Calculated properties

Task: estimate the PBEsol result for a (010)-oriented surface of Cs2NaVO4 (cesium sodium vanadium oxide) (No. 11) (9.2 Å film).
Answer: surface energy per unit area 0.4 J/m²

Task: estimate the r2SCAN result for a (010)-oriented surface of PbTiO3 (lead titanium oxide) (No. 12) (7.6 Å film).
Answer: EA 2.5 eV